Computed values

Crystal; Space group; System; Functional; Result; observed
Ag6 Co3 Cu6 Ru1; Pm; +0.5% [100] uniaxial strain; DFT-PBEsol; "average DOS within approximately ±0.4 eV of the Fermi level 0.700 states/eV per atom; spin polarisation in the vicinity of the Fermi level -46.09 %; maximum local spin moment 1.750 μ_B; strain energy Es 0.157 meV per atom; uniaxial tensile stress (negative in compression) 0.811 GPa"; -
Co3Cu5; Pmm2; -; SevenNet-0 (machine-learned potential); formation energy per atom 0.08 eV per atom; -
Co2 Ga1 Mn1; P4/mmm; starting from P4/mmm structure 1; DFT-r2SCAN; "C13 127.3 GPa; C33 233.3 GPa; C44 130.9 GPa; maximum local spin moment 3.292 μ_B; Poisson's ratio (Voigt–Reuss–Hill average) 0.253; vL (polycrystal) 5.765 km s⁻¹"; Co2 Ga1 Mn1 (L21, Fm-3m): ordered moment = 3 μB (for Mn)
Nb1 Rh7; Fm-3m; -; MACE-MPA-0 (machine-learned potential); "vL (polycrystal) 6.308 km s⁻¹; polycrystalline shear wave velocity 3.453 km s⁻¹; elastic-constant Debye temperature TD 469.1 K"; -